Calculated properties

| Compound | Symmetry | Case | Theory | Remark | Energy of substitution [eV] |
|---|---|---|---|---|---|
| RuRhNiAl3 | P4mm | Ge substituting for Al (next to 6 Al, 4 Ni and 4 Ru), 1 in 12 | PET-OMat-S (machine-learned potential) | - | 0.87 |
| Mg3In2Sn3 | P-1 | Cd substituting for Sn (next to 4 In, 6 Mg and 2 Sn), 1 in 12 | PET-OMAD-S (machine-learned potential) | - | 0.12 |
| B11 AuTi | P4/nmm | zirconium atom occupying a gold lattice site (ZrAu), 1 in 16 | PET-OMAD-S (machine-learned potential) | - | 1.23 |
| RbPS3 | Immm | As substituting for P, 1 in 8 | MACE-MPA-0 (machine-learned potential) | - | 1.12 |
| In$_{4}$CuMg | I4/mcm | silver atom occupying a copper lattice site (AgCu), 1 in 4 | GGA-PBEsol | - | -0.23 |
| ZnSrSi | P6$_{3}$/mmc | germanium atom occupying a silicon lattice site (GeSi), 1 in 8 | r²SCAN | - | -0.33 |
| niobium disulphide (NbS$_{2}$) | - | arsenic atom occupying a sulfur lattice site (AsS) in a sheet, 1 in 24 | r²SCAN | doubtful: the cells may differ in a second way, such as a distortion that only some of them made, so their differences needn't come from the stated change | 1.33 |
| Al$_{4}$NiPtIr$_{2}$ | P4mm | zinc atom occupying an iridium lattice site (ZnIr) (8-fold site), 1 in 8 | MACE-MPA-0 (machine-learned potential) | - | 1.99 |
| ZnAu$_{2}$Pt | P4mm | nickel atom occupying a zinc lattice site (NiZn), 1 in 8 | r²SCAN | doubtful | 0.89 |
| Zn$_{2}$HgCdSe$_{4}$ | P1 | gallium atom occupying a zinc lattice site (GaZn) (site 2 of 2), 1 in 8 | r²SCAN | - | 1.18 |
| Cs4Cl3Br | Pm-3m | Se substituting for Br, 1 in 4 | r2SCAN+D4 | - | 3.34 |
| SnPd$_{9}$Hf$_{2}$ | P4/mmm | tantalum atom occupying a hafnium lattice site (TaHf), 1 in 4 | PET-OMat-S (machine-learned potential) | - | 1.76 |